{"compound": "Ti3Nb4V2", "space_group": "No. 2", "method": "DFT-r2SCAN", "distance between nearest niobium atoms [Å]": 2.68, "shortest Ti–V distance [Å]": 2.71, "shortest Nb–V distance [Å]": 2.75}
{"compound": "La6IrGa2", "space_group": "No. 38", "method": "DFT-r2SCAN", "shortest La–Ir distance [Å]": 3.01, "shortest La–Ga distance [Å]": 3.08}